Formula  Space group  Case  Theory  Remark  Result
delafossite PdCoO2  No. 166  -  r2SCAN+rVV10  -  N(E) within ~0.2 eV of E_F 0.118 states/eV per atom
ε-TaN  No. 189  +3% [1-100] uniaxial strain, lateral dimensions fixed  DFT (r2SCAN)  doubtful: the average over energy may be far from the value at the Fermi level itself, and can even change the other way  N(E) within ~0.2 eV of E_F 0.093 states/eV per atom
Sc2Ru3Co  No. 166  ε_[0001] = -1%, uniaxial  hybrid DFT (HSE06)  -  N(E) within ~0.2 eV of E_F 0.430 states/eV per atom; spin polarization near the Fermi level -19.52 %; largest local spin magnetic moment μ_spin 1.861 Bohr magnetons
GdAu2Mg  No. 225  -  DFT-PBEsol  -  N(E) within ~0.2 eV of E_F 0.638 states/eV per atom; average band velocity magnitude at E_F 6.322 10⁵ m/s; spin polarization near the Fermi level -4.18 %; G_Hill 16.04 GPa; polycrystalline Young's modulus (Hill) 45.44 GPa; elastic stiffness c11 118.6 GPa
HfZrCo2Cu2Zn2  No. 115  -  DFT-PBEsol  -  N(E) within ~0.2 eV of E_F 0.793 states/eV per atom; spin polarization near the Fermi level 0.07 %; largest local spin magnetic moment μ_spin 0.279 Bohr magnetons
CuAl3  P63/mmc  -  DFT (r2SCAN)  -  N(E) within ~0.2 eV of E_F 0.387 states/eV per atom
Hf5NbC3  No. 157  -  DFT-PBEsol  -  N(E) within ~0.2 eV of E_F 0.830 states/eV per atom
YSi2  No. 191  -  DFT (r2SCAN)  -  N(E) within ~0.2 eV of E_F 0.552 states/eV per atom; average band velocity magnitude at E_F 7.399 10⁵ m/s
TaMoN2  No. 25  -  DFT (r2SCAN)  -  N(E) within ~0.2 eV of E_F 0.374 states/eV per atom; average band velocity magnitude at E_F 4.578 10⁵ m/s
Mn3FeHg2Al2  Fmmm  on the lattice of Mn3FeZn2Al2  AM05  -  N(E) within ~0.2 eV of E_F 0.578 states/eV per atom; spin polarization near the Fermi level -52.55 %; largest local spin magnetic moment μ_spin 2.449 Bohr magnetons
HfCr4In3  No. 123  -  AM05  -  N(E) within ~0.2 eV of E_F 0.714 states/eV per atom; spin polarization near the Fermi level -49.64 %; largest local spin magnetic moment μ_spin 2.857 Bohr magnetons
TaRh  No. 51  -  hybrid DFT (HSE06)  -  N(E) within ~0.2 eV of E_F 0.628 states/eV per atom; average band velocity magnitude at E_F 5.288 10⁵ m/s
Y2Pd3ZnSi4  No. 115  biaxial ε_∥ = +1%, (001) plane  hybrid DFT (HSE06)  -  N(E) within ~0.2 eV of E_F 0.237 states/eV per atom; ΔE vs. the undeformed cell 1.343 meV per atom; mean in-plane stress σ_∥ (positive = tensile) 1.312 GPa
W2MoCo3  No. 25  biaxial ε_∥ = +2.4%, (010) plane  HISS  doubtful: the k-mesh, or the interpolation on it, may be too coarse  N(E) within ~0.2 eV of E_F 0.677 states/eV per atom
IrPtNi2Al4  R-3m  -  hybrid DFT (HSE06)  -  N(E) within ~0.2 eV of E_F 0.291 states/eV per atom
TiNiCu2  P21/m  +0.5% biaxial strain in the (001) plane  DFT (r2SCAN)  -  N(E) within ~0.2 eV of E_F 0.597 states/eV per atom; ΔE vs. the undeformed cell 0.525 meV per atom; mean in-plane stress σ_∥ (positive = tensile) 1.384 GPa